DFT results

1. Al4SnSiTe2 in I-4, +2% biaxial strain in the (001) plane, other dimensions held: hybrid DFT (HSE06) calculated energy gap 1.57 eV
2. MgZn3Hg2Te6 in C2: hybrid DFT (HSE06) calculated energy gap 1.48 eV